## clean (0001) surface of ruthenium, bis(acetylacetonato)dicarbonylruthenium adsorbed on a full inhibitor layer of butanethiol (bound by BuSH → C4H9S* + ½ H2; 5.7 per nm²), less one molecule per cell,, cell footprint 1.57 nm²
optB88-vdW//r2SCAN+rVV10 results
remark: not checked against measurements
molecular adsorption energy (negative if bound): -1.06 eV

## clean (001) surface of C54-type TiSi2, reaction C6H9* + H2O → hexyne + OH* at a full inhibitor layer of 3-hexyne (bound by hexyne → C6H9* + H*; 2.6 per nm²), cell footprint 1.57 nm²
RPBE//r2SCAN+rVV10 results
remark: r2SCAN+rVV10 missed its lab check on layers' densities and losses; the slab has a lower form
activation barrier from the adsorbed state: 0.19 eV
apparent barrier (transition state vs. separated reactants): 0.55 eV
highest energy barrier from a minimum lying on the path itself: 0.42 eV
final-state energy with products adsorbed, relative to reactants at infinite separation: -0.54 eV
net reaction energy with reactants and products at infinite separation: -0.60 eV
energy of the separated products relative to the separated reactants, with surface annealing: -0.90 eV

## hydroxylated m-HfO2(-111) (2.3 terminal OH/nm², 2.3 bridging OH/nm²), reaction O-H* + MoF6 → O-MoF5* + HF (with that O pulled off the surface), cell footprint 1.31 nm²
rev-vdW-DF2//r2SCAN+rVV10 results
remark: not checked against measurements; the gaseous product is hardly bound there
final-state energy with products adsorbed, relative to reactants at infinite separation: -1.67 eV

## amorphous SiO2 with 4.1×10¹⁴ OH/cm², reaction O-H* + MoO2Cl2 → O-MoO2Cl* + HCl at a full inhibitor layer of phenylphosphonic acid (bound by PhPO3H2 + OH* → PC6H6O3* + H2O; 3.4 per nm²), less one molecule per cell,, 10 Pa gas pressure, 1.45 nm² cell
transition-state theory on r2SCAN+rVV10 results
remark: not checked against measurements; one patch of a glass that a learned potential made; the slab has a lower form; with estimated vibrations
log₁₀ of the net reaction rate per surface site (s⁻¹) at 250 °C, side reactions ignored: -0.8
log₁₀ of the net reaction rate per surface site (s⁻¹) at 400 °C, side reactions ignored: -0.8
log₁₀ of the net reaction rate per surface site (s⁻¹) at 550 °C, side reactions ignored: -0.8

## clean (110) surface of tungsten, HfCl4 adsorbed on a full inhibitor layer of CF3C2H4SH (bound by CF3C2H4SH → C3H4SF3* + ½ H2; 6.1 per nm²), less one molecule per cell,, 10 Pa gas pressure, 1.48 nm² cell
transition-state theory on r2SCAN+rVV10 results
remark: not checked against measurements; the reference layer relaxed to a lower form; with estimated vibrations
log10 of the equilibrium fractional coverage by the intact molecule at 250 °C, ignoring reactions: -9.7

## hydroxylated monoclinic ZrO2 (-111) surface, 4.5 bridging OH/nm², with the reaction product of O-H* + MoOCl4 → O-MoOCl3* + HCl, reaction MoOCl3* + H2 → MoHCl3(OH)*, cell footprint 1.33 nm²
rev-vdW-DF2//r2SCAN+rVV10 results
remark: not checked against measurements
activation barrier from the adsorbed state: 1.98 eV
apparent barrier (transition state vs. separated reactants): 1.83 eV
final-state energy with products adsorbed, relative to reactants at infinite separation: 0.75 eV

## amorphous Ta2O5 with 4.7×10¹⁴ OH/cm², reaction O-H* + Ru(PhEt)(Et-chd) → O-Ru(Et-chd)(PhEt·H)* (Ru(PhEt)(Et-chd) = (1-ethyl-1,4-cyclohexadiene)(ethylbenzene)ruthenium), 10 Pa gas pressure, 1.27 nm² cell
transition-state theory on rev-vdW-DF2//r2SCAN+rVV10 results
remark: this method missed its lab check on sticking probabilities; a lower path may exist; one patch of a glass that a learned potential made; the path runs on past a lower product; the product can fall back, so it assumes a further step that takes 1 s; the slab has a lower form; with estimated vibrations
log₁₀ of the net reaction rate per surface site (s⁻¹) at 150 °C, side reactions ignored: -10.6
log₁₀ of the net reaction rate per surface site (s⁻¹) at 250 °C, side reactions ignored: -11.7
log₁₀ of the net reaction rate per surface site (s⁻¹) at 350 °C, side reactions ignored: -12.5
log₁₀ of the net reaction rate per surface site (s⁻¹) at 450 °C, side reactions ignored: -13.0

## hydroxylated wurtzite ZnO(0001), with 5.6 bridging OH per nm², tetrakis(dimethylamido)hafnium adsorbed on a full inhibitor layer of butanethiol (bound by BuSH + OH* → C4H9S* + H2O; 5.5 per nm²), less one molecule per cell,, 1.44 nm² cell
r2SCAN+rVV10 results
remark: the polar slab has an unscreened field
shortest H···H distance between the molecule and an inhibitor: 2.16 Å
z-position of the precursor Hf relative to the top heavy atom of the undisturbed layer: 2.6 Å
Bader charge of the adsorbate: 0.03 e

## clean β-Mo2N-type tetragonal W2N(001), reaction Hf(NMe2)4 → Hf(NMe2)3* + NMe2* (Hf(NMe2)4 = tetrakis(dimethylamido)hafnium), cell footprint 1.46 nm²
optB88-vdW//r2SCAN+rVV10 results
remark: not checked against measurements; its electronic state is in doubt; the slab has a lower form
final-state energy with products adsorbed, relative to reactants at infinite separation: -3.86 eV

## bare TiN(100), reaction MoCl5 → MoCl4* + Cl* at a full inhibitor layer of methanesulfonic acid (bound by MeSO3H → CH3SO3* + ½ H2; 5.6 per nm²), less one molecule per cell,, 1.78 nm² cell
optB88-vdW//r2SCAN+rVV10 results
remark: not checked against measurements; from a constrained structure, not a true saddle; the adsorbed precursor is ionized, so this holds only at about one per cell
activation barrier from the adsorbed state: 0.47 eV

## bare WC(0001) with W termination, tricarbonyl(trimethylenemethane)ruthenium adsorbed on a full inhibitor layer of (dimethylamino)trimethylsilane (bound by SiMe3(NMe2) → SiC4H12N* + CH3*; 1.1 per nm²), 10 Pa gas pressure, 0.88 nm² cell
transition-state theory on optB88-vdW//r2SCAN+rVV10 results
remark: not checked against measurements; with estimated vibrations
log10 of the equilibrium fractional coverage by the intact molecule at 250 °C, ignoring reactions: 0.0

## bare NiAl(110), full inhibitor layer of butanethiol (bound by BuSH → C4H9S* + ½ H2), 0.92 nm² cell, 6.5 molecules per nm²
r2SCAN+rVV10 results
remark: this method missed its lab check on layers' densities and losses
mean reaction energy per molecule: -1.33 eV

## (2×1)-reconstructed Si(100) with each dimer capped by one OH and one H (OH groups all on the same side of the row), bis(cyclopentadienyl)ruthenium adsorbed, cell footprint 1.18 nm²
rev-vdW-DF2//r2SCAN+rVV10 results
remark: not checked against measurements
molecular adsorption energy (negative if bound): -0.78 eV

## Si0.5Ge0.5(100)-(2×1) with the dangling bond of each dimer atom saturated by one H, reaction Si-H* + MoF6 → Si-MoF5* + HF, 10 Pa gas pressure, 1.22 nm² cell
transition-state theory on r2SCAN+rVV10 results
remark: this method missed its lab check on sticking probabilities; a higher saddle may lie on the way; a structure isn't fully relaxed; an electron probably moves on adsorption; one random arrangement of the alloy; with estimated vibrations
log₁₀ of the net reaction rate per surface site (s⁻¹) at 150 °C, side reactions ignored: -5.1
log₁₀ of the net reaction rate per surface site (s⁻¹) at 250 °C, side reactions ignored: -3.9
log₁₀ of the net reaction rate per surface site (s⁻¹) at 350 °C, side reactions ignored: -3.0
log₁₀ of the net reaction rate per surface site (s⁻¹) at 450 °C, side reactions ignored: -2.3

## clean (111) surface of copper, reaction [C2H3O2]* + Hf(OiPr)4 → OiPr* + [C2H3O2]Hf(OiPr)3* (Hf(OiPr)4 = tetraisopropoxohafnium) at a full inhibitor layer of acetic acid (bound by AcOH → C2H3O2* + ½ H2; 6.7 per nm²), 10 Pa gas pressure, 1.48 nm² cell
transition-state theory on optB88-vdW//r2SCAN+rVV10 results
remark: not checked against measurements; a lower path may exist; with estimated vibrations
log10 of the first-order rate constant for reaction of the adsorbed species, in s⁻¹, at 250 °C: -15.4

## bare Mo(110), MoO2Cl2 adsorbed on a full inhibitor layer of 1-octanethiol (bound by OctSH → C8H17S* + ½ H2; 5.9 per nm²), less one molecule per cell,, 1.54 nm² cell
transition-state theory on r2SCAN+rVV10 results
remark: not checked against measurements; it binds more strongly between the inhibitors; the adsorbed precursor has a lower state, perhaps behind a barrier; the reference layer relaxed to a lower form; with estimated vibrations
Arrhenius E_des for intact molecular desorption at 400 °C: 0.66 eV
log10 of the pre-exponential factor for molecular desorption in s⁻¹ at 400 °C: 16.4
log10 of the rate constant for non-dissociative desorption in s⁻¹ at 250 °C: 10.0
log10 of the rate constant for non-dissociative desorption in s⁻¹ at 400 °C: 11.5
log10 of the rate constant for non-dissociative desorption in s⁻¹ at 550 °C: 12.4

## amorphous TiO2 slab with a surface OH density of 4.1 nm⁻² after a single ligand exchange between (NtBu)2(NMe2)2Mo and O-H* giving O-Mo(NtBu)2(NMe2)* and Me2NH, reaction Mo(NtBu)2(NMe2)* + H2 → MoH(NtBu)2* + HNMe2 (with further changes of bonds), cell footprint 1.46 nm²
r2SCAN+rVV10 results
remark: one patch of a glass that a learned potential made; other bonds change too; the precursor's own reaction is doubtful
final-state (FS) bond length of the new Mo–H bond: 1.70 Å

## amorphous WO3 with 4.1 OH per nm² (a model of tungsten's native oxide), reaction O-[C5H13O2Si]* + HfCl4 → O-HfCl3* + [C5H13O2Si]Cl at a full inhibitor layer of trimethoxy(propyl)silane (bound by Si(nPr)(OMe)3 + H* → SiC5H13O2* + CH4O; 2.0 per nm²), less one molecule per cell,, 1.46 nm² cell, gas at 10 Pa
transition-state theory on ωB97M-V//r2SCAN+rVV10 results
remark: not checked against measurements; a higher saddle may lie on the way; an unconfirmed saddle; one patch of a glass that a learned potential made; the by-product is still bonded; with estimated vibrations
log₁₀ of the net reaction rate per surface site (s⁻¹) at 150 °C, side reactions ignored: -17.5
log₁₀ of the net reaction rate per surface site (s⁻¹) at 250 °C, side reactions ignored: -11.7
log₁₀ of the net reaction rate per surface site (s⁻¹) at 350 °C, side reactions ignored: -7.9

## distorted cubic TaN(100), bare, reaction HfCp(OMe)3 → C8H13HfO3* + H* (by C-H scission, on the surface's metal atoms; HfCp(OMe)3 = (cyclopentadienyl)trimethoxohafnium), 10 Pa gas pressure, 1.54 nm² cell
transition-state theory on optB88-vdW//r2SCAN+rVV10 results
remark: r2SCAN+rVV10 missed its lab check on sticking probabilities; a structure isn't fully relaxed; assumes that the H is carried off; its electronic state is in doubt; the ideal slab's distortion is peculiar to this cell; with estimated vibrations
log₁₀ of the net reaction rate per surface site (s⁻¹) at 150 °C, side reactions ignored: -2.7
log₁₀ of the net reaction rate per surface site (s⁻¹) at 250 °C, side reactions ignored: 0.3
log₁₀ of the net reaction rate per surface site (s⁻¹) at 350 °C, side reactions ignored: 2.3
log₁₀ of the net reaction rate per surface site (s⁻¹) at 450 °C, side reactions ignored: 3.6

## amorphous Si3N4 with 4.3 NH2 and 4.3 NH per nm², reaction C8H18O3P* + H* → C8H18 + HO3P* at a full inhibitor layer of octylphosphonic acid (bound by OctPO3H2 + NH2* → PC8H18O3* + NH3; 4.3 per nm²), 1.16 nm² cell
ωB97M-V//r2SCAN+rVV10 results
remark: r2SCAN+rVV10 missed its lab check on layers' densities and losses; its edge-sharing tetrahedra may be unusually reactive; one patch of a glass that a learned potential made; other bonds change too; the slab has a lower form
ΔE_rxn (adsorbed products): 2.62 eV
reaction energy to the separated products: 3.31 eV
gaseous product desorption energy: 0.69 eV

## amorphous Al2O3 with 7.2×10¹⁴ OH/cm², reaction MoCl5 → MoCl4* + Cl* at a full inhibitor layer of phenylphosphonic acid (bound by PhPO3H2 + OH* → PC6H6O3* + H2O; 3.6 per nm²), less one molecule per cell,, cell footprint 1.11 nm²
rev-vdW-DF2//r2SCAN+rVV10 results
remark: not checked against measurements; an unconfirmed saddle; one patch of a glass that a learned potential made; the reference layer relaxed to a lower form; the slab has a lower form
apparent barrier (transition state vs. separated reactants): 1.10 eV
activation barrier from the adsorbed state: 1.95 eV
ΔE_TS, inhibited minus uninhibited surface, each at its best site: 2.51 eV

## amorphous InGaZnO4 with 6.9×10¹⁴ OH/cm², reaction HfCp(NMe2)3 → Hf(C5H5)(NMe2)2* + NMe2* (with further changes of bonds; HfCp(NMe2)3 = (cyclopentadienyl)tris(dimethylamido)hafnium), cell footprint 1.16 nm²
r2SCAN+rVV10 results
remark: this method missed its lab check on barriers; a lower path may exist; crowded by its periodic images; one patch of a glass that a learned potential made; the slab has a lower form
activation barrier from the adsorbed state: 1.26 eV
apparent barrier (transition state vs. separated reactants): -1.27 eV

## bare Pt(111) vs. a-SiO2 (4.1 OH/nm²), initial uptake of bis(2,4-dimethylpentadienyl)ruthenium with no inhibitor, 10 Pa precursor partial pressure
transition-state theory on optB88-vdW//r2SCAN+rVV10 (no better than guessing on published processes) results
remark: r2SCAN+rVV10 missed its lab check on sticking probabilities; first steps on ideal surfaces, not a film's selectivity; one patch of a glass that a learned potential made; the limits are for a further step that takes 1 s or no time; the slab has a lower form; this approach missed its lab check on selectivity; uptake on Pt(111) may be too high; uptake on SiO2 is rough
lower limit of log10 of the uptake-rate ratio Pt(111)/SiO2 at 150 °C: 0.0
upper bound of log_10(r_Pt(111)/r_SiO2), r = uptake rate, at 150 °C: 6.0

## AlN(0001) with 75% of the surface Al atoms bearing NH2 and 25% bearing NH3, reaction N-H* + MoO2Br2 → N-MoO2Br* + HBr, cell footprint 1.00 nm²
ωB97M-V//r2SCAN+rVV10 results
remark: not checked against measurements; the polar slab has an unscreened field
energy of the separated products relative to the separated reactants, with surface annealing: -0.25 eV